Computed values

GGA-PBEsol run on Al₂Co₉Nb in P4/mmm finished: average DOS within approximately ±0.4 eV of the Fermi level = 1.313 states/eV per atom, spin polarization ratio near the Fermi energy = -55.32 %, largest local magnetic moment (spin contribution) = 1.446 Bohr magnetons